Computed values

r2SCAN meta-GGA predicts that TiW4 (C2/m) (remark: the magnetic order is undecided) has a maximum atomic magnetic moment μ_max of 0.20 Bohr magnetons, a saturation magnetization of 0.00 T, an absolute value of the spin polarization at EF of 0.00 % and an energy of the lowest non-ferromagnetic order relative to the ferromagnetic state of -3 meV per magnetic atom.
r2SCAN meta-GGA predicts that MnFe₂Co₃ (P3̄m1) has a bulk modulus K of 206 GPa.
GGA-PBEsol predicts that GaN has a minimum principal piezoelectric strain coefficient for a field along the polar axis of -1.46 pC/N, a max. thickness-shear k² of 2.1 %, a highest e31,f of a substrate-clamped film of 0.63 C/m² and a (e31,f²/ε)_max of 3.9 GPa.
r2SCAN+rVV10 predicts that the (110) surface of Ag2GeTe3 (Cmc21) has a surface energy γ of 0.33 J m⁻².
r2SCAN+U+rVV10 predicts that BaCoO₂ (P3₁21) has a net magnetic moment μ of 0.00 μ_B/atom.
r2SCAN meta-GGA gives the HfFeAl(011) surface (Cmcm) a surface energy γ of 2.31 J m⁻².
r2SCAN's bands fitted to HSE06's (with spin-orbit coupling) gives MgHgTe₂ (I4̄2d) (temperature: 600, bands: hse06, carriers: electrons, doping: 19) an E_CBM − E_VBM of the bands used (HSE06+SOC) of 1.37 eV.
r2SCAN meta-GGA gives the SrNdInO₄(101) surface (I4mm) (remark: perhaps lowered by a distortion) a surface energy γ of 0.91 J m⁻².
r2SCANh gives Th₂N₂Te (I4/mmm) a net magnetic moment μ of 0.00 μ_B/atom.
r2SCAN meta-GGA gives CaMn₄Al₈ (I4/mmm) a maximum atomic magnetic moment μ_max of 3.09 Bohr magnetons, a saturation magnetization of 0.00 T, an absolute value of the spin polarization at EF of 0.00 % and an energy of the lowest non-ferromagnetic order relative to the ferromagnetic state of -18 meV per magnetic atom.
HSE06+D3 predicts that Sb2OSe2 (C2/m) has an E_form of -0.61 eV/atom.
r2SCAN meta-GGA gives Ti₂MoB₆ (P6/mmm) a cell volume per atom of 8.5 Å³/atom.
Boltzmann equation in r2SCAN, with Au's mass set to 63.5 gives LuAuO₂ (R3̄m) (temperature: 300, mass of: Au, mass: 63.5) a wave-like tunneling fraction of the lattice thermal conductivity at 300 K from the Boltzmann transport equation in r2SCAN with the mass of one element altered of 1.02 %, a r2SCAN BTE 4ph share of heat-carrying phonon scattering at T = 300 K with mass substitution on one element of 24.7 %, a mean free path Λ50 at which the normalized cumulative κ_lat reaches 0.5 (r²SCAN BTE, one element's mass modified, T = 300 K) of 177.1 nm, an a-axis lattice thermal conductivity κ_lat at 300 K with mass substitution on one element (r2SCAN, phonon BTE) of 11.61 W m⁻¹ K⁻¹, a κl,b (300 K, BTE, r2SCAN, mass substitution on one element) of 11.61 W m⁻¹ K⁻¹ and a κL along c at 300 K (r2SCAN BTE, mass of one atomic species changed) of 11.61 W m⁻¹ K⁻¹.
r2SCAN meta-GGA gives SmTh3Pt12 (P4/mmm) an elastic shear modulus of 72 GPa and a modulus of elasticity of 191 GPa.
r2SCAN meta-GGA gives Cd₂Mn₃O₈ (C2/m) an elastic shear modulus of 57 GPa and a modulus of elasticity of 153 GPa.
r2SCAN+rVV10 predicts that the Cd₅TeS₄(001) surface (I4̄m2) has a surface energy γ of 0.58 J m⁻².
r2SCAN, from the optical spectrum predicts that TiTaSi (Fddd) has a plasma frequency ωp of the free electrons of 3.23 eV.
HSE06 hybrid DFT gives CuBSeS (Cc) a computed smallest direct gap of 2.37 eV.
full matrix elements in PBEsol, on HSE06's bands predicts that MgCd2S3 (Cmc21) has a hole mobility calculated with full matrix elements of 18 cm2/V·s.
r2SCAN+rVV10 gives Pd₃Te₄ (C2/m) a D_calc of 8.47 g/cm^3, an E_compound − E_competing phases of 11 meV/atom, a cohesive energy of 3.66 eV/atom and a Fermi-level density of states of 0.43 per eV per atom.
HSE06 with spin-orbit coupling predicts that SrGa₂As₂ (P2/m) has a ΔEg (smallest vertical gap minus band gap, HSE06 with SOC) of 0.00 eV and a HSE06 band gap reduction due to spin-orbit coupling of 0.01 eV.
r2SCAN+rVV10 predicts that MgHgSe₂ (Pmn2₁) has a cell volume per atom of 27.4 Å³/atom.
r2SCAN+rVV10 gives Rb₂InGe₄As₇ (Cm) (no spin) a D_calc of 4.65 g/cm^3 and a cohesive energy of 3.27 eV/atom.
Boltzmann equation in r2SCAN gives BaSnP (P4/nmm) (remark: without scattering by electrons; metallic, and in good metals electrons carry most of the heat; the lattice part leaves out scattering by electrons, so may be too high) a κL,max/κL,min at 300 K (r2SCAN, BTE) of 1.24, a smallest eigenvalue of the κL tensor at 300 K (r2SCAN-BTE) of 0.84 W m⁻¹ K⁻¹ and a κl,avg at T = 300 K (r²SCAN) of 0.913 W m⁻¹ K⁻¹.